First-principles data

With r2SCAN, we obtain for Hf2S (P63/mmc) (-1.2% axial strain in the [11-20] direction) (remark: without LO-TO splitting) a highest optical phonon frequency at Γ of 318 1/cm.

Calculations on InOSn3 (Pm-3m) (biaxial ε_∥ = +2%, (001) plane) with r2SCAN yield an average DOS within approximately ±0.2 eV of the Fermi level of 0.388 states/eV per atom, a total energy per atom referenced to zero strain of 5.858 meV/atom and an average in-plane stress (σ_xx + σ_yy)/2 (tensile > 0) of 1.990 GPa.